Computed values

| compound | space group | theory | result |
|---|---|---|---|
| monoclinic Na2CuFeO4 | P21/m | DFT-r2SCAN | computed min. direct gap 0.64 eV |
| body-centered cubic K | - | r2SCAN+rVV10 | formation energy per atom 0.00 eV atom⁻¹ |